Computed values

We ran DFT-LDA on a neutral hydrogen monovacancy in AgHS in C2/m (cell size N_atoms = 24) and found that its calculated widest band gap in the vicinity of the Fermi level is 0.358 eV and its calculated E_LUMO − E_HOMO is 0.000 eV.